DFT results

[transition-state theory with Eckart tunneling on PW6B95-D3(BJ)//ωB97X-D3(BJ)] formation of PtCl(CO)2 and SiH3Cl from PtCl2(CO)2 and SiH3 via gas-phase abstraction (remark: not checked against measurements; in ωB97M-V at 300 °C it's limited by collisions, so only an upper bound; overstated, as the saddle lies below the reactants; strong spin-orbit coupling is left out): log10 k at 100 °C (high-pressure limit, k in cm³ molecule⁻¹ s⁻¹) = -9.4, log10 k at 200 °C (high-pressure limit, k in cm³ molecule⁻¹ s⁻¹) = -9.3, log10 k at 300 °C (high-pressure limit, k in cm³ molecule⁻¹ s⁻¹) = -9.3, log10 k at 400 °C (high-pressure limit, k in cm³ molecule⁻¹ s⁻¹) = -9.4
[transition-state theory with Eckart tunneling on CCSD(T)//ωB97X-D3(BJ)] gas-phase ligand-exchange reaction TiF4 + SiH2I2 → TiF3I + SiH2FI (remark: not checked against measurements; its basis overbinds saddles with such heavy atoms, so the barrier is probably too low): log10 k at 100 °C (high-pressure limit, k in cm³ molecule⁻¹ s⁻¹) = -23.3, log10 k at 200 °C (high-pressure limit, k in cm³ molecule⁻¹ s⁻¹) = -21.5, log10 k at 300 °C (high-pressure limit, k in cm³ molecule⁻¹ s⁻¹) = -20.2, log10 k at 400 °C (high-pressure limit, k in cm³ molecule⁻¹ s⁻¹) = -19.3